{"formula": "ZnGeN₂ (zinc germanium dinitride)", "sg": "R3̄m", "case": "+1% biaxial strain in the (10-10) plane", "xc": "DFT-r2SCAN", "strain normal to the (10-10) plane [%]": -0.530}
{"formula": "Ir₄PtNb", "sg": "F4̄3m", "xc": "DFT-HSE06", "volume [Å³ per atom]": 15.5}
{"formula": "AlGa₂BN₄", "sg": "P3m1", "xc": "DFT-HSE06", "energy of formation [eV per atom]": -0.69}
{"formula": "In₆CdZn₂Y₃", "sg": "C2/m", "xc": "DFT-PBEsol", "density of states within about 0.4 eV of the Fermi level [states/eV per atom]": 0.358}
{"formula": "InGaSTe", "sg": "P-3m1", "case": "-1.5% biaxial strain in the (0001) plane", "xc": "HSEsol", "computed smallest direct gap [eV]": 0.339}
{"formula": "GeSi₅", "sg": "I4̄m2", "xc": "DFT-r2SCAN", "lowest optical phonon at the zone centre (negative if imaginary) [cm⁻¹]": 121.5, "mean lattice thermal conductivity at 300 K [W/(m K)]": 67.74, "lattice thermal conductivity across the c axis at 300 K [W/(m K)]": 73.08, "mean lattice thermal conductivity at 300 K with a single isotope of each element [W/(m K)]": 75.54}
{"formula": "Zn2PBr", "sg": "I-42d", "case": "-1.5% uniaxial strain along [001]", "xc": "DFT-r2SCAN", "mean transverse strain [%]": 0.594}
{"formula": "GaAl₃S₄Se₂", "sg": "Cm", "xc": "SevenNet-0 (machine-learned potential)", "shear modulus (Hill average) [GPa]": 15.91, "Young's modulus (Hill average) [GPa]": 39.64, "Poisson's ratio (Hill average)": 0.245, "longitudinal speed of sound in a polycrystal [km/s]": 4.095, "transverse speed of sound in a polycrystal [km/s]": 2.378, "elastic Debye temperature [K]": 265.9}
{"formula": "Cs2CdSnCl6", "sg": "Fm-3m", "xc": "DFT-HSE06", "computed smallest direct gap [eV]": 3.429}
{"formula": "AlBr2", "sg": "C2/m", "xc": "HSE06+D3", "volume [Å³ per atom]": 34.8}
{"formula": "Gd3Cu2AgO6", "sg": "C2/m", "xc": "MACE-MPA-0 (machine-learned potential)", "volume [Å³ per atom]": 16.8}
{"formula": "CdCa₃O₄", "sg": "Cmmm", "xc": "r2SCAN+D3(BJ)-ATM", "highest zone-centre vibration of the computed cell [cm⁻¹]": 486.8}
{"formula": "Ni₂AlFe₃", "sg": "P3m1", "xc": "HISS", "density of states within about 0.2 eV of the Fermi level [states/eV per atom]": 0.308, "spin polarisation near the Fermi level [%]": -19.47, "largest spin moment on one atom [μB]": 3.284}
{"formula": "ScYC", "sg": "P2/m", "case": "+1.6% uniaxial strain along [010]", "xc": "DFT-r2SCAN", "volume [Å³ per atom]": 20.6}
{"formula": "Fe₂SrC₂", "sg": "I4/mmm", "xc": "MACE-MPA-0 (machine-learned potential)", "shear modulus (Hill average) [GPa]": 60.16, "Young's modulus (Hill average) [GPa]": 155.9, "elastic constant C11 [GPa]": 276.0, "elastic constant C12 [GPa]": 64.81, "elastic constant C13 [GPa]": 68.15, "elastic constant C33 [GPa]": 203.0}
{"formula": "ZnLaGe", "sg": "P4/nmm", "xc": "PET-OMAD-S (machine-learned potential)", "volume [Å³ per atom]": 22.7}
{"formula": "SnCuMgLi", "sg": "F4̄3m", "case": "on the lattice of LiMgPtSn", "xc": "DFT-PBEsol", "computed band gap [eV]": 0.00}
{"formula": "AuLiAg₆Pt₄", "sg": "I4/mmm", "xc": "HSE12s", "remark": "doubtful", "density of states within about 0.4 eV of the Fermi level [states/eV per atom]": 0.271}
{"formula": "LiYS2", "sg": "P3m1", "xc": "DFT-PBEsol", "volume [Å³ per atom]": 21.7}
{"formula": "C40 chromium disilicide", "sg": "P6₂22", "case": "at 15 GPa", "xc": "DFT-r2SCAN", "change in volume [%]": -5.808}
{"formula": "Al₂GaSb₃", "sg": "P31m", "xc": "DFT-r2SCAN", "density [g/cm³]": 4.625, "mean distance to the nearest neighbour [Å]": 2.664, "lattice constant a [Å]": 7.523, "lattice constant c [Å]": 7.163, "mean distance from the Sb site to its 4 nearest neighbours [Å]": 2.669}
{"formula": "Mo₂NbZrGe₂", "sg": "P4mm", "xc": "DFT-PBEsol", "volume [Å³ per atom]": 16.6}
{"formula": "Na2MgZrSe4", "sg": "P2/m", "xc": "DFT-r2SCAN", "computed smallest direct gap [eV]": 1.035}
{"formula": "Rb₂ZnBr₄ (rubidium zinc bromide)", "sg": "I4/mmm", "xc": "DFT-HSE06", "computed band gap [eV]": 3.53}
{"formula": "Ag₄NaCl₅", "sg": "I4/mmm", "xc": "DFT-r2SCAN", "volume [Å³ per atom]": 21.4}
{"formula": "As₄S₅ (tetraarsenic pentasulfide)", "sg": "P2₁", "xc": "PET-OMAD-S+D3(BJ) (machine-learned potential)", "remark": "without LO-TO splitting", "top optical phonon [cm⁻¹]": 377}
{"formula": "TiNBr (titanium nitride bromide)", "sg": "R3̄m", "case": "-3% uniaxial strain along [11-20]", "xc": "optB88-vdW", "energy relative to the unstrained cell [meV/atom]": 6.494, "uniaxial stress, positive in tension [GPa]": -4.305}
{"formula": "Mg₂Ca₆C", "sg": "Fm3̄m", "xc": "DFT-r2SCAN", "volume [Å³ per atom]": 32.5}
{"formula": "Zn₃PtSc₃Si₂", "sg": "P6̄2m", "xc": "r2SCAN+SOC", "density of states within about 0.2 eV of the Fermi level [states/eV per atom]": 0.364}
{"formula": "Cu3Au-type Pt₃V", "case": "-2% uniaxial strain along [111]", "xc": "DFT-HSE06", "remark": "without LO-TO splitting", "top optical phonon [cm⁻¹]": 220}
{"formula": "Ba5Sb4O15", "sg": "P-3m1", "xc": "r2SCAN+D3(BJ)", "hole mass (harmonic mean over directions) [m_e]": 1.452}
{"formula": "SrSe₄", "sg": "C2/c", "xc": "OFR2", "hole mass (harmonic mean over directions) [m_e]": 0.591}